Formula, System, Theory, Remark, Result
monoclinic hafnium dioxide, "As-on-O substitution, 4e Wyckoff site, 3 Hf + 1 O neighbours, mean distance 2.19 Å, chemical potentials set to the elemental phases", HSE06 hybrid DFT, an unsure finite-size correction; not checked against measurements, formation energy with Fermi level at valence band top (charge +5) -3.62 eV
amorphous InGaZnO4 generated with a cooling rate of 270 K/ps, "O atom (bonded to 2 In and 1 Zn; 3.73 Å from the defect) at interstitial H (charge +1; as a hydroxyl; nearest metals Zn at 2.4 Å, Zn at 2.6 Å, In at 2.7 Å, Ga at 3.0 Å and In at 3.0 Å)", r2SCAN meta-GGA, "not checked against measurements; a learned potential made the glass; includes a lasting rearrangement of the glass; without the cell's charged background, about 0.2 eV higher per unit of positive charge; with the core hole its sign may differ", initial-state O 1s binding-energy shift (relative to its element's mean in the defect-free film) -0.48 eV; initial-state O 1s binding-energy shift (relative to the same atom without the defect) 0.07 eV
"amorphous mixed oxide of indium, gallium and zinc in the atomic proportions 1:1:4", "O atom (bonded to 4 Zn; 3.36 Å from the defect) at interstitial H (charge -1; as H on metal; nearest metals Zn at 1.7 Å, Zn at 1.8 Å, Zn at 2.4 Å, Zn at 2.6 Å and Zn at 2.6 Å)", r2SCAN meta-GGA, "not checked against measurements; a learned potential made the glass; usually not the lowest form at this charge; without the cell's charged background, about 0.2 eV higher per unit of positive charge; with the core hole its sign may differ", initial-state O 1s binding-energy shift (relative to its element's mean in the defect-free film) 0.28 eV; initial-state O 1s binding-energy shift (relative to the same atom without the defect) -0.01 eV
pristine (010) facet of Pnma NiSi (smallest lattice constant b), "C atom (in C2H5; bonded to 3 H and C; one of 2 alike) of reacted GaEt3 (split into C2H5Ga (on Ni) and 2 × C2H5 (on Si)), surface coverage 0.89 nm⁻²", r2SCAN ΔSCF on r2SCAN+rVV10 geometries, "not checked against measurements; the thin slab distorts; the surface is metastable, as it has a lower form; other products may be lower", "core-level C 1s binding-energy shift (relative to C bonded to 3 H and C in gaseous GaEt3, after adding the adsorbate-free surface's work function) -1.20 eV; initial-state part of the C 1s shift (relative to C bonded to 3 H and C in gaseous GaEt3, after adding the adsorbate-free surface's work function) 0.93 eV; final-state (screening) part of the C 1s shift (relative to C bonded to 3 H and C in gaseous GaEt3, after adding the adsorbate-free surface's work function) -2.13 eV"
a-SiO2 (4.1 OH/nm²), "etch step (*O)2SiF2 + H2S(g) → (*O)SiF2(SH) + *OH (H2S breaking the Si-O back bond; once the site has reacted with 1 HF), Si site with initial bond lengths Si-F 1.57, 1.58 Å and Si-O 1.60, 1.61 Å, breaking the 1.61 Å bond, 1.45 nm² cell", r2SCAN+rVV10, "not checked against measurements; one patch of a glass that a learned potential made; one site of one small amorphous model; the surface is metastable, as it has a lower form", "adsorption energy before reaction (negative if bound) -0.40 eV; reaction energy (from the separated reactants to the product) 0.29 eV; reaction energy (from the separated reactants to the product, at the best site found) 0.19 eV"
otherwise H-covered Si(001)-2×1 with rebonded SB steps, "reaction SbCl3(g) → SbCl2* + Cl* (dissociative adsorption) at two neighbouring rebonded atoms at a step's foot (bare Si and bare Si), 4.73 nm² cell", RPBE//r2SCAN+rVV10, not checked against measurements, reaction energy (from the separated reactants to the product) -1.95 eV
reaction Ti(N(CH3)2)* → Ti(CH3NCH2)* + H* on Si-terminated TiSi(210) (axes b < c < a), -, r2SCAN+rVV10//rev-vdW-DF2, "the same calculation in rev-vdW-DF2 missed its lab check; the barrier may be too low, as DFT didn't follow the whole path", activation barrier from the adsorbed reactant 0.87 eV
NO adsorbed on Al/Co-terminated CoAl(110), -, RPBE//rev-vdW-DF2, the same calculation in rev-vdW-DF2 missed its lab check on binding energies, harmonic free energy of adsorption at 10 Pa (200 °C) -0.85 eV; harmonic free energy of adsorption at 10 Pa (300 °C) -0.60 eV; harmonic free energy of adsorption at 10 Pa (400 °C) -0.36 eV
"amorphous mixed oxide of indium, gallium and zinc in the atomic proportions 2:1:3", "Zn atom (bonded to 4 O at 1.94 to 1.99 Å), defect-free, melt-quenched sample 2", HSE06 on r2SCAN geometries, such values missed their lab check; a learned potential made the glass, quadrupole coupling C_Q of ⁶⁷Zn 13.3 MHz
HfF4(100) slab, "reaction Hf(C2H5)2* + F* + Zn(C2H5)2(g) → Hf(C2H5)3* + ZnF(C2H5)(g) at a top Hf atom (originally bonded to 6 F), 1.52 nm² slab cell", rev-vdW-DF2//r2SCAN+rVV10, not checked against measurements, reaction energy of the ligand's uptake 1.74 eV
product complex of the gas-phase reaction Hf(N(CH3)2)3Cp + SiH3NHSiH3 → Hf(N(SiH3)2)(N(CH3)2)2Cp + HN(CH3)2, singlet; second reactant: a molecular model of an imide bridge; surface modeled: silicon nitride, PBE0-D3(BJ)//ωB97X-D3(BJ), not checked against measurements, enthalpy at 298 K relative to the separated reactants -64.4 kJ/mol
HfCp(NMe2)3 adsorbed on bare Ti(0001), "molecular adsorption, coverage 0.84 nm⁻²", vdW-DF2, "at best metastable, as a reacted form is lower in r2SCAN+rVV10", shortest bond from adsorbate C to surface Ti 2.14 Å
inward migration of atomic carbon at the (110) surface of rhodium, "carbon coverage 1.6 nm⁻², from the most favorable site on the surface to the most favorable one at most 2.15 Å beneath it", RPBE on rescaled rev-vdW-DF2 geometries, -, overall barrier (without zero-point energy) 0.80 eV
reaction Ir(MeCp)(chd)* → Ir(cyclo[C(CH2)CHCHCHCH])(chd)* + H* on Ir(111) precovered with 3.7 NH per nm², "1.61 nm² cell, chd: 1,3-cyclohexadiene", optB88-vdW//rev-vdW-DF2, the same calculation in rev-vdW-DF2 missed its lab check on clean surfaces' barriers; the search may have missed a lower arrangement of the layer, activation barrier from the adsorbed reactant 1.28 eV
gas-phase dissociative electron attachment e⁻ + Hf(NMe2)3(OH) → Hf(NMe2)2(OH) + NMe2⁻, -, PBE0-D3(BJ)//ωB97X-D3(BJ), not checked against measurements, thermochemical threshold energy at 0 K 3.51 eV
gas-phase reaction Al(CH3CH(CH3)O)(N(CH3)2)2 → Al(CH3CH(CH2)O)(N(CH3)2) + HN(CH3)2, -, CCSD(T)//PBE0-D3(BJ), the same calculation in ωB97M-V missed its lab check on main-group barriers; the saddle lies below the separated products, activation enthalpy at 298 K (one step) 165.6 kJ/mol
SrTiO3 with an amorphous structure, "reaction Ti-O + H2O → Ti-OH + H-O of one molecule with one Ti-O bond, single site picked for low TS energy, d(Ti–O) = 1.76 Å, attacked Ti coordination 5 O, leaving O coordination 1 Ti + 2 Sr, angles to the bond at that O = 96°, 141°", transition-state theory on r2SCAN+rVV10, "not checked against measurements; a learned potential made the glass; other bonds change too; may be several orders of magnitude too high; the search is unsure in glasses with a metal; includes the molecule's move from another atom, where it may react more easily; the attacked bond doesn't fully break; no tunnelling or back reaction", "log10 of the rate constant in s⁻¹ (once the molecule is beside the bond, 25 °C) 12.1"
adsorbed SiCl on silicon-terminated MoSi2(10-11) (hexagonal polymorph), -, rev-vdW-DF2, -, net Bader charge on the adsorbate -0.12 e; work function change on adsorption (one adsorbate per 1.07 nm²) 0.06 eV; highest harmonic wavenumber of the adsorbate 521 cm-1
SiHMe3 adsorbed on bare β-Ga2O3(010), "coverage 0.73 per nm², reacted: split into SiC3H9 (on O) and H (on Ga), 1 Si-H bond opened", HSE06-D3//r2SCAN+rVV10, "not checked against measurements; the surface is metastable, as it has a lower form; other products may be lower", reactive adsorption energy from the gas (negative if exothermic) -3.15 eV
H-covered 4H-SiC(11-20), "reaction CH3(g) + H* → CH4(g) (abstraction by a radical) at a surface Si atom, 1.07 nm² cell", r2SCAN+rVV10, this method missed its lab check on barriers, "activation barrier (from the adsorbed state) 0.20 eV; transition-state energy (relative to the separated reactants) 0.07 eV; reverse barrier (from the adsorbed products) 0.98 eV; overall barrier (largest rise from any state to a later one, desorption included) 0.20 eV"
polar orthorhombic (Pca21) HfO2 with Mg on 3.12% of the cation sites and compensating vacancies on 1.56% of the O sites, "(111) film with εxx = εyy = 0% in the film plane, one quasirandom Hf31MgO63 supercell, monodomain, index 1 for the long axis, index 3 for the polarization direction relative to fluorite", r2SCAN meta-GGA, not checked against measurements, "piezoelectric constant d33,f of a clamped film (along its normal) -1.89 pm/V"
"amorphous mixed oxide of indium, gallium and zinc in the atomic proportions 1:2:1", "O atom (bonded to 2 In and 1 Zn; 3.15 Å from the defect) at an O vacancy (charge +2; the missing O was bonded to 3 Ga; nearest metals Ga at 2.5 Å, Ga at 2.6 Å, Ga at 2.8 Å, Zn at 3.5 Å and Ga at 3.6 Å)", HSE06 on r2SCAN geometries, such values missed their lab check; a learned potential made the glass; includes a lasting rearrangement of the glass, quadrupole coupling C_Q of ¹⁷O 5.58 MHz
the gas-phase reaction SiH3(NsBu2) + HF → SiH3F + HNsBu2, -, transition-state theory on r2SCAN-D4//PBE0-D3(BJ), not checked against measurements; the barrier from the reactants' complex may be much higher, log10 of the rate per molecule in s⁻¹ under 100 Pa of the co-reactant (200 °C) 1.9; log10 of the rate per molecule in s⁻¹ under 100 Pa of the co-reactant (300 °C) 1.9; log10 of the rate per molecule in s⁻¹ under 100 Pa of the co-reactant (400 °C) 1.9
"otherwise H-covered Si(001)-2×1, with one Ge atom in the nearest like top site that isn't bonded to the site", "reaction SiH2Cl2(g) → SiH2Cl* + Cl* (dissociative adsorption) at the two atoms of one dimer (bare Si and bare Si), 2.36 nm² cell", transition-state theory on RPBE//r2SCAN+rVV10, r2SCAN+rVV10 missed its lab check on barriers, "log10 of the rate of crossing the barrier in s⁻¹ (from the gas at 1 Torr, per free site, 400 °C) -0.8; log10 of the rate of crossing the barrier in s⁻¹ (from the gas at 1 Torr, per free site, 600 °C) -0.3; log10 of the rate of crossing the barrier in s⁻¹ (from the gas at 1 Torr, per free site, 800 °C) 0.1; log10 of the rate of crossing the barrier in s⁻¹ (from the gas at 1 Torr, per free site, 1000 °C) 0.4"